DFT-r2SCAN run on Ca19CrS20 in Aem2 finished: density = 2.65 g/cm³, energy above competing phases = 21 meV/atom, cohesive energy = 4.92 eV/atom
DFT-r2SCAN run on Sr2AgO2Cl in R-3m, No. 166 finished: density = 4.38 g/cm³, energy above competing phases = -5 meV/atom, cohesive energy = 4.53 eV/atom
DFT-r2SCAN run on NiS2 in P-3m1 finished: density = 3.75 g/cm³, cohesive energy = 3.84 eV/atom [observed: NiS2 (vaesite, Pa-3): density = 4.46 g/cm³ (Ni-saturated phase, X-ray lattice data)]
DFT-r2SCAN run on TlNi2S2 in I4/mmm, No. 139 finished: density = 6.99 g/cm³, energy above competing phases = 58 meV/atom, cohesive energy = 3.85 eV/atom, states at Fermi level = 0.75 per eV per atom
DFT-PBE run on ZrTe3 in P21/m finished: density = 6.36 g/cm³, energy above competing phases = -4 meV/atom, cohesive energy = 4.07 eV/atom, states at Fermi level = 0.33 per eV per atom [observed: density = 6.97 g/cm³]
DFT-r2SCAN run on Ni6CdSb in P4/mmm, No. 123 finished: density = 9.70 g/cm³, cohesive energy = 3.93 eV/atom, states at Fermi level = 0.464 per eV per atom
DFT-r2SCAN run on CoBe7Al4 in R-3m, No. 166 finished: density = 3.11 g/cm³, energy above competing phases = 37 meV/atom, cohesive energy = 3.93 eV/atom, states at Fermi level = 0.21 per eV per atom
DFT-r2SCAN run on Cs2SrH4 in I4/mmm finished: density = 3.23 g/cm³, energy above competing phases = 14 meV/atom, cohesive energy = 2.20 eV/atom
DFT-r2SCAN run on Rh2IrPd in R-3m, No. 166 finished: density = 14.82 g/cm³, energy above competing phases = 36 meV/atom, cohesive energy = 5.51 eV/atom, states at Fermi level = 1.37 per eV per atom
DFT-r2SCAN run on Cu in Fm-3m finished: density = 9.22 g/cm³, energy above competing phases = 0 meV/atom, cohesive energy = 3.89 eV/atom, states at Fermi level = 0.28 per eV per atom [observed: density = 8.92 g/cm³ (annealed), cohesive energy = 3.5 eV per atom (approximate value)]
r²SCAN+D4 run on Zn2SiSb2I2 in P-4m2, No. 115 finished: density = 4.94 g/cm³
DFT-r2SCAN run on Sc2Ni3Sn2 in P-4m2, No. 115 finished: density = 7.13 g/cm³, energy above competing phases = -8 meV/atom, cohesive energy = 4.67 eV/atom, states at Fermi level = 0.54 per eV per atom
DFT-r2SCAN run on LiLaNH in P3m1 finished: density = 4.04 g/cm³, cohesive energy = 3.98 eV/atom
DFT-r2SCAN run on ScZrV2Ge2 in P4mm, No. 99 finished: density = 6.20 g/cm³, energy above competing phases = 14 meV/atom, cohesive energy = 5.18 eV/atom, states at Fermi level = 0.74 per eV per atom
DFT-r2SCAN run on YCo3 in C2/m finished: density = 7.48 g/cm³, cohesive energy = 4.67 eV/atom, states at Fermi level = 0.77 per eV per atom
DFT-PBE run on Cs2Ba5Au10Sn2 in R-3m, No. 166 finished: density = 7.88 g/cm³, energy above competing phases = 25 meV/atom, cohesive energy = 3.15 eV/atom, states at Fermi level = 0.53 per eV per atom
DFT-r2SCAN run on LaTi3SnSb3 in Fmm2 finished: density = 6.88 g/cm³, energy above competing phases = 43 meV/atom, cohesive energy = 4.33 eV/atom, states at Fermi level = 0.37 per eV per atom
r²SCAN+rVV10 run on LaMgGeSb in P4/nmm finished: density = 5.81 g/cm³, cohesive energy = 4.01 eV/atom, states at Fermi level = 0.292 per eV per atom
r²SCAN+rVV10 run on AgTe3I in Pmna, No. 53 finished: density = 6.01 g/cm³, energy above competing phases = 2 meV/atom, cohesive energy = 2.54 eV/atom
DFT-r2SCAN run on K3YV2O8 in P-3m1 finished: density = 3.17 g/cm³, energy above competing phases = 6 meV/atom, cohesive energy = 5.57 eV/atom
DFT-r2SCAN run on ThCo2GeAs in I4mm, No. 107 finished: density = 9.96 g/cm³, energy above competing phases = 43 meV/atom, cohesive energy = 5.09 eV/atom, states at Fermi level = 0.40 per eV per atom
DFT-PBE run on KZrRh5As2 in P4/mmm finished: density = 7.70 g/cm³, energy above competing phases = 108 meV/atom, cohesive energy = 5.17 eV/atom, states at Fermi level = 0.74 per eV per atom
DFT-r2SCAN run on tetragonal Ba2YCu3O6 in P4/mmm finished: density = 6.13 g/cm³, energy above competing phases = -14 meV/atom, cohesive energy = 5.21 eV/atom [observed: density = 6.19 g/cm³ (tetragonal oxygen-defect perovskite, single crystal, X-ray density from cell, single-crystal X-ray diffraction)]
DFT-r2SCAN run on La3Ge2N6 in I4/mmm, No. 139 finished: density = 6.95 g/cm³, energy above competing phases = 171 meV/atom, cohesive energy = 5.23 eV/atom, states at Fermi level = 0.23 per eV per atom
DFT-r2SCAN run on Zn3S2Cl2 in Pmmm finished: density = 3.38 g/cm³, energy above competing phases = 42 meV/atom, cohesive energy = 2.96 eV/atom
DFT-r2SCAN run on CuPt7O16 in P-1 finished: density = 10.97 g/cm³, energy above competing phases = 6 meV/atom, cohesive energy = 4.29 eV/atom, states at Fermi level = 0.31 per eV per atom
DFT-r2SCAN run on KGdO2 in R-3m, No. 166 finished: density = 5.70 g/cm³, energy above competing phases = -153 meV/atom, cohesive energy = 5.56 eV/atom [observed: density = 5.65 g/cm³ (α-NaFeO2 type, powder, directly measured, not X-ray density)]
DFT-r2SCAN run on Au (gold) in P6_3/mmc, No. 194 finished: density = 18.64 g/cm³, cohesive energy = 3.42 eV/atom, states at Fermi level = 0.274 per eV per atom [observed: Au (Fm-3m): density = 19.3 g/cm³ (pure), cohesive energy = 368.2 kJ/mol, or 3.816 eV per atom (heat of sublimation)]
rev-vdW-DF2 run on SnBr2F2 in P4/mmm, No. 123 finished: density = 3.48 g/cm³, energy above competing phases = 21 meV/atom
DFT-r2SCAN run on HfInB in P-3m1, No. 164 finished: density = 10.32 g/cm³, cohesive energy = 5.56 eV/atom, states at Fermi level = 0.469 per eV per atom
DFT-PBE run on LaCo2Ge2 in I4/mmm finished: density = 7.70 g/cm³, energy above competing phases = -39 meV/atom, cohesive energy = 4.93 eV/atom, states at Fermi level = 0.73 per eV per atom
vdW-DF-cx run on Be2TeSe in P-4m2, No. 115 finished: density = 4.72 g/cm³, energy above competing phases = 37 meV/atom